| Compound | Symmetry | Case | Functional | d_min(Cl–Al), q = +1 [angstrom] |
|---|---|---|---|---|
| Al4Sb3As | P-43m | interstitial Cl, an ordered alloy | DD-RSH-CAM | 2.26 |